{"formula": "gas-phase reaction NiHI → Ni + HI", "xc": "r²SCAN-D4//PBE0-D3(BJ)", "remark": "not checked against measurements; the saddle lies below the separated products; the program warned about an electronic state", "single-step barrier height in enthalpy at 298 K [kJ mol⁻¹]": 166.1}
{"formula": "substitutional N at the O site in a-InGaZnO with In:Ga:Zn = 2:1:3", "xc": "DD-PBE0", "remark": "a learned potential made the glass; not checked against measurements, and a related check on crystals missed", "site-to-site standard deviation of the +1/-1 thermodynamic transition level [eV]": 0.33, "standard deviation over sites of the (+1/-1) transition level above the valence band maximum [eV]": 0.30}
{"formula": "gas-phase dissociative ionization e⁻ + SiEt3Cl → SiEt3 + Cl⁺ + 2 e⁻", "xc": "PBE0-D3(BJ)//ωB97X-D3(BJ)", "remark": "not checked against measurements", "thermodynamic threshold energy at 0 K [eV]": 17.95}
{"formula": "antipolar o-HfO2 (Pbca) with 6.25% of cation sites occupied by Y and 6.25% by Ta", "case": "stress-free, Hf28Y2Ta2O64 SQS supercell, one configuration", "xc": "DFT-LDA", "remark": "not checked against measurements", "energy above the polar orthorhombic phase (Pca2_1) [meV per formula unit]": -18.2}
{"formula": "L12 Al3Sc(111) / 11 atomic planes of N-terminated rock-salt TiN(111) / L12 Al3Sc(111) junction", "case": "in bottom-up order, commensurate supercell of 1:4:1 surface cells, at most 2.3% strain, no twist between close-packed rows, electrodes mutually aligned", "xc": "r²SCAN + Landauer transport", "remark": "this method missed its lab check on sharp joins of pure metals; an idealized interface", "area-specific resistance [fΩ m²]": 4.79, "average reflection probability R [%]": 72.1, "ballistic Landauer conductance per unit area [×10¹⁵ S/m²]": 0.1506}
{"formula": "low-density non-crystalline InGaZnO4 (mass density 4.75 g/cm³)", "case": "O atom (bonded to 2 In and 1 Ga; 3.24 Å from the defect) at interstitial H (charge -1; as a hydroxyl; nearest metals Zn at 2.6 Å, In at 2.7 Å, Ga at 2.7 Å, Zn at 2.8 Å and Ga at 2.9 Å)", "xc": "r²SCAN", "remark": "not checked against measurements; a learned potential made the glass; metals trap two of the electrons, and in HSE06 such forms are almost never as stable as charge +1; includes a lasting rearrangement of the glass; without the cell's charged background, about 0.2 eV higher per unit of positive charge; with the core hole its sign may differ", "O 1s binding energy shift in the initial-state approximation, relative to the O mean in the pristine film [eV]": 0.05, "initial-state chemical shift of the O 1s XPS binding energy from the same atom's defect-free value [eV]": -0.73}
{"formula": "clean Ru(0001)", "case": "reaction [C5H5N]* + Ru(tmm)(CO)3 → [C5H5N]Ru(tmm)(CO)2* + CO (Ru(tmm)(CO)3 = tricarbonyl(trimethylenemethane)ruthenium) at a full inhibitor layer of pyridine (bound by pyridine → pyridine*; 2.5 per nm²), 1.57 nm² slab cell, gas phase at 10 Pa", "xc": "transition-state theory on rev-vdW-DF2//r²SCAN+rVV10", "remark": "not checked against measurements; an unconfirmed saddle; with estimated vibrations", "log10(r_net / s⁻¹) per site at 150 °C, competing reactions neglected": -15.9, "log10(r_net / s⁻¹) per site at 250 °C, competing reactions neglected": -13.1, "log10(r_net / s⁻¹) per site at 350 °C, competing reactions neglected": -11.1}
{"formula": "freestanding (100)-oriented tetragonal ZrO2 (P42/nmc) thin film with a thickness of 8 cation layers", "case": "planes indexed in a 3.6 × 3.6 × 5.2 Å lattice, strained by +1.5% along both in-plane axes, bare surfaces", "xc": "one-shot HSE06 on r²SCAN+rVV10 orbitals and geometries", "remark": "not checked against measurements; it may have no barrier to the lower form; only metastable; the k-mesh can miss a band edge", "ionization energy averaged over both surfaces [eV]": 6.96, "EA (average of both surfaces) [eV]": 2.05, "theoretical E_gap (counting any surface states) [eV]": 4.91}
{"formula": "interstitial chlorine in amorphous Ga2O3", "case": "at a site hosting a chloride anion at q = -1, Cl coordinated to two Ga (2.35 Å, 2.55 Å), EF = EC, ½Cl2 reference", "xc": "HISS", "remark": "a learned potential made the glass; not checked against measurements; one site in one model", "defect formation energy E^f[X^q] for q = -1 [eV]": -1.22}
{"formula": "gaseous AlCl(NH2)", "case": "name: amidochloroaluminium", "xc": "ωB97M-V without VV10//ωB97X-D3(BJ)", "permanent dipole moment [D]": 2.26}
{"formula": "amorphous Al2O3 bearing 7.2 fluorine atoms per square nanometer", "case": "F atom (bonded to 3 Al of the surface) of reacted HF (split into F (on Al) and H (on O)), surface coverage 0.90 nm⁻²", "xc": "PBEsol ΔSCF on r²SCAN+rVV10 geometries", "remark": "not checked against measurements; one small patch, and a learned potential made the glass; the surface is metastable, as it has a lower form; other products may be lower", "F 1s core-level shift with respect to H-bound F in gaseous HF [eV]": -1.13}
{"formula": "elemental silicon", "case": "vanadium at a substitutional site, charge -1, spin 1, about Td symmetry, nucleus: V with 4 Si at 2.44 to 2.45 Å, part of the defect and with the most spin", "xc": "DD-PBE0 on HSE06 geometries", "spin-up minus spin-down electron count in the atom's Voronoi cell [electrons]": 2.040}